Calculated properties

gas-phase reaction Ti(N(CH3)2)4 + cyclo[NHSiH2NHSiH2] → Ti(cyclo[NSiH2NHSiH2])(N(CH3)2)3 + HN(CH3)2, second reactant: a molecular model of a silazane ring of two Si; surface modeled: silicon nitride by transition-state theory with Eckart tunneling on ωB97M-V//ωB97X-D3(BJ) (remark: not checked against measurements; a structure keeps a stray imaginary mode) -> log₁₀ of the rate coefficient in cm³ molecule⁻¹ s⁻¹ at 100 °C in the high-pressure limit -20.8, log₁₀ of the rate coefficient in cm³ molecule⁻¹ s⁻¹ at 200 °C in the high-pressure limit -19.8, log₁₀ of the rate coefficient in cm³ molecule⁻¹ s⁻¹ at 300 °C in the high-pressure limit -19.1, log₁₀ of the rate coefficient in cm³ molecule⁻¹ s⁻¹ at 400 °C in the high-pressure limit -18.6
the gas-phase reaction MoCl5 + Si(OOH)(OSiH3)3 → Mo(OOSi(OSiH3)3)Cl4 + HCl, second reactant: a molecular model of a hydroperoxide; surface modeled: silica by transition-state theory with Eckart tunneling on ωB97M-V//ωB97X-D3(BJ) (remark: not checked against measurements; another of the model's groups binds in the highest saddle, which may lie too low) -> log₁₀ of the rate coefficient in cm³ molecule⁻¹ s⁻¹ at 100 °C in the high-pressure limit -18.3, log₁₀ of the rate coefficient in cm³ molecule⁻¹ s⁻¹ at 200 °C in the high-pressure limit -18.1, log₁₀ of the rate coefficient in cm³ molecule⁻¹ s⁻¹ at 300 °C in the high-pressure limit -18.0, log₁₀ of the rate coefficient in cm³ molecule⁻¹ s⁻¹ at 400 °C in the high-pressure limit -17.8
gas-phase ligand exchange MoCp(CO)2(NO) + AlH3 → MoH(CO)2(NO) + AlH2Cp by transition-state theory with Eckart tunneling on PBE0-D3(BJ)//ωB97X-D3(BJ) (remark: not checked against measurements; in ωB97M-V at 300 °C it's limited by the products' separation, so only an upper bound; one step's saddle wasn't found in DFT) -> log₁₀ of the rate coefficient in cm³ molecule⁻¹ s⁻¹ at 100 °C in the high-pressure limit -37.9, log₁₀ of the rate coefficient in cm³ molecule⁻¹ s⁻¹ at 200 °C in the high-pressure limit -31.3, log₁₀ of the rate coefficient in cm³ molecule⁻¹ s⁻¹ at 300 °C in the high-pressure limit -26.9, log₁₀ of the rate coefficient in cm³ molecule⁻¹ s⁻¹ at 400 °C in the high-pressure limit -23.8
gas-phase protolysis Pt(MeCp)(CH3)3 + CH3OH → Pt(CH3O)(CH3)3 + MeCpH, MeCpH: 1-methylcyclopentadiene by transition-state theory with Eckart tunneling on r2SCAN-D4//ωB97X-D3(BJ) (remark: the same calculation in ωB97M-V missed its lab check on rates) -> log₁₀ of the rate coefficient in cm³ molecule⁻¹ s⁻¹ at 100 °C in the high-pressure limit -26.0, log₁₀ of the rate coefficient in cm³ molecule⁻¹ s⁻¹ at 200 °C in the high-pressure limit -22.3, log₁₀ of the rate coefficient in cm³ molecule⁻¹ s⁻¹ at 300 °C in the high-pressure limit -20.5, log₁₀ of the rate coefficient in cm³ molecule⁻¹ s⁻¹ at 400 °C in the high-pressure limit -19.6
the gas-phase reaction HfCpCl3 + SiF(OSiH3)3 → HfCpCl2F + SiCl(OSiH3)3, second reactant: a molecular model of a fluoride; surface modeled: silica by transition-state theory with Eckart tunneling on PBE0-D3(BJ)//ωB97X-D3(BJ) (remark: not checked against measurements; another of the model's groups binds in the highest saddle, which may lie too low) -> log₁₀ of the rate coefficient in cm³ molecule⁻¹ s⁻¹ at 100 °C in the high-pressure limit -27.1, log₁₀ of the rate coefficient in cm³ molecule⁻¹ s⁻¹ at 200 °C in the high-pressure limit -25.2, log₁₀ of the rate coefficient in cm³ molecule⁻¹ s⁻¹ at 300 °C in the high-pressure limit -23.9, log₁₀ of the rate coefficient in cm³ molecule⁻¹ s⁻¹ at 400 °C in the high-pressure limit -23.0
the gas-phase ligand exchange WCl6 + AlI3 → WCl5I + AlClI2 by transition-state theory with Eckart tunneling on r2SCAN-D4//ωB97X-D3(BJ) (remark: not checked against measurements) -> log₁₀ of the rate coefficient in cm³ molecule⁻¹ s⁻¹ at 100 °C in the high-pressure limit -19.1, log₁₀ of the rate coefficient in cm³ molecule⁻¹ s⁻¹ at 200 °C in the high-pressure limit -18.3, log₁₀ of the rate coefficient in cm³ molecule⁻¹ s⁻¹ at 300 °C in the high-pressure limit -17.8, log₁₀ of the rate coefficient in cm³ molecule⁻¹ s⁻¹ at 400 °C in the high-pressure limit -17.4
insertion SiHCl3(g) + SiCl2(g) → SiHCl2SiCl3(g) by transition-state theory with Eckart tunneling on r2SCAN-D4//ωB97X-D3(BJ) (remark: the same calculation in ωB97M-V missed its lab check on rates; may be far slower at low pressure) -> log₁₀ of the rate coefficient in cm³ molecule⁻¹ s⁻¹ at 100 °C in the high-pressure limit -19.4, log₁₀ of the rate coefficient in cm³ molecule⁻¹ s⁻¹ at 200 °C in the high-pressure limit -18.4, log₁₀ of the rate coefficient in cm³ molecule⁻¹ s⁻¹ at 300 °C in the high-pressure limit -17.8, log₁₀ of the rate coefficient in cm³ molecule⁻¹ s⁻¹ at 400 °C in the high-pressure limit -17.4
the gas-phase abstraction Pt(MeCp)(CH3)3 + OH → Pt(cyclo[C(CH2)CHCHCHCH])(CH3)3 + H2O by transition-state theory with Eckart tunneling on PBE0-D3(BJ)//ωB97X-D3(BJ) (remark: not checked against measurements) -> log₁₀ of the rate coefficient in cm³ molecule⁻¹ s⁻¹ at 100 °C in the high-pressure limit -11.7, log₁₀ of the rate coefficient in cm³ molecule⁻¹ s⁻¹ at 200 °C in the high-pressure limit -12.0, log₁₀ of the rate coefficient in cm³ molecule⁻¹ s⁻¹ at 300 °C in the high-pressure limit -12.2, log₁₀ of the rate coefficient in cm³ molecule⁻¹ s⁻¹ at 400 °C in the high-pressure limit -12.3
gas-phase reaction MoH2Cp2 + Si(OH)4 → MoH2(OSi(OH)3)Cp + CpH, second reactant: a molecular model of a silanol, in a model with no Si-H; surface modeled: silica by transition-state theory with Eckart tunneling on r2SCAN-D4//ωB97X-D3(BJ) (remark: not checked against measurements; part of the path wasn't followed, so the barrier may be higher) -> log₁₀ of the rate coefficient in cm³ molecule⁻¹ s⁻¹ at 100 °C in the high-pressure limit -33.0, log₁₀ of the rate coefficient in cm³ molecule⁻¹ s⁻¹ at 200 °C in the high-pressure limit -29.3, log₁₀ of the rate coefficient in cm³ molecule⁻¹ s⁻¹ at 300 °C in the high-pressure limit -26.9, log₁₀ of the rate coefficient in cm³ molecule⁻¹ s⁻¹ at 400 °C in the high-pressure limit -25.2
gas-phase abstraction Ir(MeCp)(chd) + H → Ir(cyclo[C(CH2)CHCHCHCH])(chd) + H2, chd: 1,3-cyclohexadiene by transition-state theory with Eckart tunneling on PW6B95-D3(BJ)//ωB97X-D3(BJ) (remark: not checked against measurements) -> log₁₀ of the rate coefficient in cm³ molecule⁻¹ s⁻¹ at 100 °C in the high-pressure limit -13.5, log₁₀ of the rate coefficient in cm³ molecule⁻¹ s⁻¹ at 200 °C in the high-pressure limit -13.0, log₁₀ of the rate coefficient in cm³ molecule⁻¹ s⁻¹ at 300 °C in the high-pressure limit -12.7, log₁₀ of the rate coefficient in cm³ molecule⁻¹ s⁻¹ at 400 °C in the high-pressure limit -12.4
the gas-phase insertion VOCl3 + SiH2 → VO(SiH2Cl)Cl2 by transition-state theory with Eckart tunneling on CCSD(T)//ωB97X-D3(BJ) (remark: the same calculation in ωB97M-V missed its lab check on rates; overstated, as the saddle lies below the reactants; may be far slower at low pressure; its basis overbinds saddles with such heavy atoms, so the barrier is probably too low) -> log₁₀ of the rate coefficient in cm³ molecule⁻¹ s⁻¹ at 100 °C in the high-pressure limit -11.0, log₁₀ of the rate coefficient in cm³ molecule⁻¹ s⁻¹ at 200 °C in the high-pressure limit -11.5, log₁₀ of the rate coefficient in cm³ molecule⁻¹ s⁻¹ at 300 °C in the high-pressure limit -11.8, log₁₀ of the rate coefficient in cm³ molecule⁻¹ s⁻¹ at 400 °C in the high-pressure limit -11.9
formation of MoO(OH)2Br2 from MoO2Br2 and H2O via gas-phase addition by transition-state theory with Eckart tunneling on CCSD(T)//ωB97X-D3(BJ) (remark: not checked against measurements; may be far slower at low pressure; its basis overbinds saddles with such heavy atoms, so the barrier is probably too low) -> log₁₀ of the rate coefficient in cm³ molecule⁻¹ s⁻¹ at 100 °C in the high-pressure limit -25.6, log₁₀ of the rate coefficient in cm³ molecule⁻¹ s⁻¹ at 200 °C in the high-pressure limit -23.2, log₁₀ of the rate coefficient in cm³ molecule⁻¹ s⁻¹ at 300 °C in the high-pressure limit -21.5, log₁₀ of the rate coefficient in cm³ molecule⁻¹ s⁻¹ at 400 °C in the high-pressure limit -20.3
the gas-phase protolysis TaBr5 + HCl → TaBr4Cl + HBr by transition-state theory with Eckart tunneling on PW6B95-D3(BJ)//ωB97X-D3(BJ) (remark: the same calculation in ωB97M-V missed its lab check on rates) -> log₁₀ of the rate coefficient in cm³ molecule⁻¹ s⁻¹ at 100 °C in the high-pressure limit -15.5, log₁₀ of the rate coefficient in cm³ molecule⁻¹ s⁻¹ at 200 °C in the high-pressure limit -15.0, log₁₀ of the rate coefficient in cm³ molecule⁻¹ s⁻¹ at 300 °C in the high-pressure limit -14.6, log₁₀ of the rate coefficient in cm³ molecule⁻¹ s⁻¹ at 400 °C in the high-pressure limit -14.3
insertion SiH2Cl2(g) + SiCl2(g) → SiHCl2SiHCl2(g) by transition-state theory with Eckart tunneling on r2SCAN-D4//ωB97X-D3(BJ) (remark: the same calculation in ωB97M-V missed its lab check on rates; may be far slower at low pressure) -> log₁₀ of the rate coefficient in cm³ molecule⁻¹ s⁻¹ at 100 °C in the high-pressure limit -20.9, log₁₀ of the rate coefficient in cm³ molecule⁻¹ s⁻¹ at 200 °C in the high-pressure limit -19.5, log₁₀ of the rate coefficient in cm³ molecule⁻¹ s⁻¹ at 300 °C in the high-pressure limit -18.6, log₁₀ of the rate coefficient in cm³ molecule⁻¹ s⁻¹ at 400 °C in the high-pressure limit -17.9
vapor-phase ligand metathesis of TaBr5 with SiH2Cl2 giving TaBr4Cl and SiH2BrCl by transition-state theory with Eckart tunneling on r2SCAN-D4//ωB97X-D3(BJ) (remark: not checked against measurements) -> log₁₀ of the rate coefficient in cm³ molecule⁻¹ s⁻¹ at 100 °C in the high-pressure limit -25.1, log₁₀ of the rate coefficient in cm³ molecule⁻¹ s⁻¹ at 200 °C in the high-pressure limit -23.0, log₁₀ of the rate coefficient in cm³ molecule⁻¹ s⁻¹ at 300 °C in the high-pressure limit -21.6, log₁₀ of the rate coefficient in cm³ molecule⁻¹ s⁻¹ at 400 °C in the high-pressure limit -20.6
the gas-phase abstraction GeCl4 + SiCl3 → GeCl3 + SiCl4 by transition-state theory with Eckart tunneling on PW6B95-D3(BJ)//ωB97X-D3(BJ) -> log₁₀ of the rate coefficient in cm³ molecule⁻¹ s⁻¹ at 100 °C in the high-pressure limit -16.1, log₁₀ of the rate coefficient in cm³ molecule⁻¹ s⁻¹ at 200 °C in the high-pressure limit -15.7, log₁₀ of the rate coefficient in cm³ molecule⁻¹ s⁻¹ at 300 °C in the high-pressure limit -15.4, log₁₀ of the rate coefficient in cm³ molecule⁻¹ s⁻¹ at 400 °C in the high-pressure limit -15.2
gas-phase formation of IrF5I and HF from IrF6 and HI by protonolysis by transition-state theory with Eckart tunneling on r2SCAN-D4//ωB97X-D3(BJ) (remark: the same calculation in ωB97M-V missed its lab check on rates; overstated, as the saddle lies below the reactants; strong spin-orbit coupling is left out) -> log₁₀ of the rate coefficient in cm³ molecule⁻¹ s⁻¹ at 100 °C in the high-pressure limit -19.7, log₁₀ of the rate coefficient in cm³ molecule⁻¹ s⁻¹ at 200 °C in the high-pressure limit -17.9, log₁₀ of the rate coefficient in cm³ molecule⁻¹ s⁻¹ at 300 °C in the high-pressure limit -16.8, log₁₀ of the rate coefficient in cm³ molecule⁻¹ s⁻¹ at 400 °C in the high-pressure limit -16.0
the gas-phase addition MoOF4 + CH3OH → Mo(CH3O)(OH)F4 by transition-state theory with Eckart tunneling on PW6B95-D3(BJ)//ωB97X-D3(BJ) (ωB97X-V for some structures) (remark: not checked against measurements; may be far slower at low pressure) -> log₁₀ of the rate coefficient in cm³ molecule⁻¹ s⁻¹ at 100 °C in the high-pressure limit -25.1, log₁₀ of the rate coefficient in cm³ molecule⁻¹ s⁻¹ at 200 °C in the high-pressure limit -22.9, log₁₀ of the rate coefficient in cm³ molecule⁻¹ s⁻¹ at 300 °C in the high-pressure limit -21.4, log₁₀ of the rate coefficient in cm³ molecule⁻¹ s⁻¹ at 400 °C in the high-pressure limit -20.3
formation of MoH(O)(SiH3O)F2 from MoO2F2 and SiH4 via gas-phase addition by transition-state theory with Eckart tunneling on PBE0-D3(BJ)//ωB97X-D3(BJ) (remark: not checked against measurements; may be far slower at low pressure) -> log₁₀ of the rate coefficient in cm³ molecule⁻¹ s⁻¹ at 100 °C in the high-pressure limit -22.9, log₁₀ of the rate coefficient in cm³ molecule⁻¹ s⁻¹ at 200 °C in the high-pressure limit -20.8, log₁₀ of the rate coefficient in cm³ molecule⁻¹ s⁻¹ at 300 °C in the high-pressure limit -19.5, log₁₀ of the rate coefficient in cm³ molecule⁻¹ s⁻¹ at 400 °C in the high-pressure limit -18.5
vapor-phase conversion of RhCl(PF3)2 into Rh(NH2)2Cl(PF3)2 via N2H4 oxidative addition by transition-state theory with Eckart tunneling on PW6B95-D3(BJ)//ωB97X-D3(BJ) (remark: the same calculation in ωB97M-V missed its lab check on rates; spin-contaminated; needs a change of spin, so may be far slower; may be far slower at low pressure; the pair may be trapped as a complex) -> log10 k (k in cm³ molecule⁻¹ s⁻¹, 100 °C, singlet path, high-pressure limit) -22.9, log10 k (k in cm³ molecule⁻¹ s⁻¹, 200 °C, singlet path, high-pressure limit) -21.2, log10 k (k in cm³ molecule⁻¹ s⁻¹, 300 °C, singlet path, high-pressure limit) -20.0, log10 k (k in cm³ molecule⁻¹ s⁻¹, 400 °C, singlet path, high-pressure limit) -19.1
gas-phase ligand-exchange route leading from WO2Cl2 + SiH3N(CH3)2 to WO2(N(CH3)2)Cl + SiH3Cl by transition-state theory with Eckart tunneling on ωB97M-V//ωB97X-D3(BJ) (remark: not checked against measurements) -> log₁₀ of the rate coefficient in cm³ molecule⁻¹ s⁻¹ at 100 °C in the high-pressure limit -17.9, log₁₀ of the rate coefficient in cm³ molecule⁻¹ s⁻¹ at 200 °C in the high-pressure limit -17.5, log₁₀ of the rate coefficient in cm³ molecule⁻¹ s⁻¹ at 300 °C in the high-pressure limit -17.3, log₁₀ of the rate coefficient in cm³ molecule⁻¹ s⁻¹ at 400 °C in the high-pressure limit -17.0
bimolecular gas-phase O-transfer step from MoCl4 + N2O to MoOCl4 + N2 by transition-state theory with Eckart tunneling on r2SCAN-D4//ωB97X-D3(BJ) (remark: the same calculation in ωB97M-V missed its lab check on rates; spin-contaminated; needs a change of spin, so may be far slower) -> log10 k (k in cm³ molecule⁻¹ s⁻¹, 100 °C, singlet path, high-pressure limit) -26.4, log10 k (k in cm³ molecule⁻¹ s⁻¹, 200 °C, singlet path, high-pressure limit) -23.8, log10 k (k in cm³ molecule⁻¹ s⁻¹, 300 °C, singlet path, high-pressure limit) -21.9, log10 k (k in cm³ molecule⁻¹ s⁻¹, 400 °C, singlet path, high-pressure limit) -20.6
gas-phase abstraction Co(tmeda)Cl2 + H → Co(CH3N(CH2)CH2CH2N(CH3)CH3)Cl2 + H2, tmeda: tetramethylethylenediamine by transition-state theory with Eckart tunneling on r2SCAN-D4//ωB97X-D3(BJ) (remark: not checked against measurements; spin-contaminated) -> log₁₀ of the rate coefficient in cm³ molecule⁻¹ s⁻¹ at 100 °C in the high-pressure limit -11.0, log₁₀ of the rate coefficient in cm³ molecule⁻¹ s⁻¹ at 200 °C in the high-pressure limit -11.2, log₁₀ of the rate coefficient in cm³ molecule⁻¹ s⁻¹ at 300 °C in the high-pressure limit -11.2, log₁₀ of the rate coefficient in cm³ molecule⁻¹ s⁻¹ at 400 °C in the high-pressure limit -11.3
gas-phase reaction MoO2Br2 + C6H5OH → MoO2(OC6H5)Br + HBr, second reactant: a molecular model of a phenolic hydroxyl; surface modeled: an oxidised carbon mask, or a resist by transition-state theory with Eckart tunneling on PW6B95-D3(BJ)//ωB97X-D3(BJ) (remark: not checked against measurements) -> log₁₀ of the rate coefficient in cm³ molecule⁻¹ s⁻¹ at 100 °C in the high-pressure limit -22.6, log₁₀ of the rate coefficient in cm³ molecule⁻¹ s⁻¹ at 200 °C in the high-pressure limit -21.1, log₁₀ of the rate coefficient in cm³ molecule⁻¹ s⁻¹ at 300 °C in the high-pressure limit -20.1, log₁₀ of the rate coefficient in cm³ molecule⁻¹ s⁻¹ at 400 °C in the high-pressure limit -19.4
gas-phase reaction HfCpCl3 + Si(NH2)(OSiH3)3 → Hf(NH2)CpCl2 + SiCl(OSiH3)3, second reactant: a molecular model of an amino group on oxide; surface modeled: silicon oxynitride by transition-state theory with Eckart tunneling on PBE0-D3(BJ)//ωB97X-D3(BJ) (remark: not checked against measurements; another of the model's groups binds in the highest saddle, which may lie too low) -> log₁₀ of the rate coefficient in cm³ molecule⁻¹ s⁻¹ at 100 °C in the high-pressure limit -23.8, log₁₀ of the rate coefficient in cm³ molecule⁻¹ s⁻¹ at 200 °C in the high-pressure limit -22.9, log₁₀ of the rate coefficient in cm³ molecule⁻¹ s⁻¹ at 300 °C in the high-pressure limit -22.2, log₁₀ of the rate coefficient in cm³ molecule⁻¹ s⁻¹ at 400 °C in the high-pressure limit -21.8
insertion SiHCl3(g) + SiH2(g) → SiH3SiCl3(g) by transition-state theory with Eckart tunneling on PW6B95-D3(BJ)//ωB97X-D3(BJ) (remark: the same calculation in ωB97M-V missed its lab check on rates; part of the path wasn't followed, so the barrier may be higher; overstated, as the saddle lies below the reactants; may be far slower at low pressure) -> log₁₀ of the rate coefficient in cm³ molecule⁻¹ s⁻¹ at 100 °C in the high-pressure limit -10.0, log₁₀ of the rate coefficient in cm³ molecule⁻¹ s⁻¹ at 200 °C in the high-pressure limit -10.5, log₁₀ of the rate coefficient in cm³ molecule⁻¹ s⁻¹ at 300 °C in the high-pressure limit -11.0, log₁₀ of the rate coefficient in cm³ molecule⁻¹ s⁻¹ at 400 °C in the high-pressure limit -11.2
gas-phase abstraction reaction of H atoms with VOCl3 to give VOCl2 and HCl by transition-state theory with Eckart tunneling on r2SCAN-D4//ωB97X-D3(BJ) (remark: not checked against measurements; a lower saddle may exist) -> log₁₀ of the rate coefficient in cm³ molecule⁻¹ s⁻¹ at 100 °C in the high-pressure limit -9.5, log₁₀ of the rate coefficient in cm³ molecule⁻¹ s⁻¹ at 200 °C in the high-pressure limit -9.5, log₁₀ of the rate coefficient in cm³ molecule⁻¹ s⁻¹ at 300 °C in the high-pressure limit -9.5, log₁₀ of the rate coefficient in cm³ molecule⁻¹ s⁻¹ at 400 °C in the high-pressure limit -9.4
vapor-phase ligand metathesis of SiF4 with Zn(C2H5)2 giving SiF3CH2CH3 and Zn(C2H5)F by transition-state theory with Eckart tunneling on ωB97M-V//ωB97X-D3(BJ) (remark: not checked against measurements) -> log₁₀ of the rate coefficient in cm³ molecule⁻¹ s⁻¹ at 100 °C in the high-pressure limit -25.7, log₁₀ of the rate coefficient in cm³ molecule⁻¹ s⁻¹ at 200 °C in the high-pressure limit -23.4, log₁₀ of the rate coefficient in cm³ molecule⁻¹ s⁻¹ at 300 °C in the high-pressure limit -21.9, log₁₀ of the rate coefficient in cm³ molecule⁻¹ s⁻¹ at 400 °C in the high-pressure limit -20.8
vapor-phase conversion of RhCl(CO)2 into Rh(NH2)2Cl(CO)2 via N2H4 oxidative addition by transition-state theory with Eckart tunneling on PW6B95-D3(BJ)//ωB97X-D3(BJ) (remark: the same calculation in ωB97M-V missed its lab check on rates; spin-contaminated; may be far slower at low pressure; the pair may be trapped as a complex) -> log₁₀ of the rate coefficient in cm³ molecule⁻¹ s⁻¹ at 100 °C in the high-pressure limit -23.5, log₁₀ of the rate coefficient in cm³ molecule⁻¹ s⁻¹ at 200 °C in the high-pressure limit -21.6, log₁₀ of the rate coefficient in cm³ molecule⁻¹ s⁻¹ at 300 °C in the high-pressure limit -20.3, log₁₀ of the rate coefficient in cm³ molecule⁻¹ s⁻¹ at 400 °C in the high-pressure limit -19.4
gas-phase reaction Al(CH3)3 + Si(OH)2(OSiH3)2 → Al(OSi(OH)(OSiH3)2)(CH3)2 + CH4, second reactant: a molecular model of a geminal silanol; surface modeled: silica by transition-state theory with Eckart tunneling on r2SCAN-D4//ωB97X-D3(BJ) (remark: not checked against measurements; overstated, as the saddle lies below the reactants) -> log₁₀ of the rate coefficient in cm³ molecule⁻¹ s⁻¹ at 100 °C in the high-pressure limit -10.1, log₁₀ of the rate coefficient in cm³ molecule⁻¹ s⁻¹ at 200 °C in the high-pressure limit -11.1, log₁₀ of the rate coefficient in cm³ molecule⁻¹ s⁻¹ at 300 °C in the high-pressure limit -11.8, log₁₀ of the rate coefficient in cm³ molecule⁻¹ s⁻¹ at 400 °C in the high-pressure limit -12.3
gas-phase formation of SiCl3OOH and HCl from SiCl4 and H2O2 by protonolysis by transition-state theory with Eckart tunneling on r2SCAN-D4//ωB97X-D3(BJ) (remark: the same calculation in ωB97M-V missed its lab check on rates) -> log₁₀ of the rate coefficient in cm³ molecule⁻¹ s⁻¹ at 100 °C in the high-pressure limit -25.8, log₁₀ of the rate coefficient in cm³ molecule⁻¹ s⁻¹ at 200 °C in the high-pressure limit -23.3, log₁₀ of the rate coefficient in cm³ molecule⁻¹ s⁻¹ at 300 °C in the high-pressure limit -21.6, log₁₀ of the rate coefficient in cm³ molecule⁻¹ s⁻¹ at 400 °C in the high-pressure limit -20.3
the gas-phase ligand exchange BCl3 + Al(CH3)3 → BCl2CH3 + Al(CH3)2Cl by transition-state theory with Eckart tunneling on ωB97M-V//ωB97X-D3(BJ) (remark: not checked against measurements; overstated, as the saddle lies below the reactants) -> log₁₀ of the rate coefficient in cm³ molecule⁻¹ s⁻¹ at 100 °C in the high-pressure limit -15.3, log₁₀ of the rate coefficient in cm³ molecule⁻¹ s⁻¹ at 200 °C in the high-pressure limit -15.1, log₁₀ of the rate coefficient in cm³ molecule⁻¹ s⁻¹ at 300 °C in the high-pressure limit -14.9, log₁₀ of the rate coefficient in cm³ molecule⁻¹ s⁻¹ at 400 °C in the high-pressure limit -14.8